Simulation summary

We ran transition-state theory on optB88-vdW//r²SCAN+rVV10 on bis(cyclopentadienyl)ruthenium adsorbed on bare amorphous HfO2 (1.19 nm² cell, gas at 10 Pa) (remark: not checked against measurements; one patch of a glass that a learned potential made) and found that its log10 of the equilibrium fractional coverage of the molecular (non-dissociated) precursor state at 250 °C, ignoring its reactions is -2.7.